DFT results

Task: estimate the PET-OMat-S (machine-learned potential) result for tetragonal CoNb2 (I4/mcm) (remark: without LO-TO splitting).
Answer: highest phonon wavenumber at q = 0 (without LO–TO splitting) 291 1/cm